Computed values

## α-cristobalite SiO2(101) surface with 4.9 single silanol groups per nm², band of the O-H stretch of weakly hydrogen-bonded OH bonded to Si (one mode per cell) at the reacting site after the step O-H* + Ir(MeCp)(chd) → O-Ir(chd)* + MeCpH (chd = 1,3-cyclohexadiene), A_cell = 1.6 nm²
r2SCAN+rVV10 results
remark: such values missed their lab check in r2SCAN+rVV10; the product may have lower forms; rough for a hydrogen-bonded group
Morse estimate of the anharmonic vibrational wave number: 3602 1/cm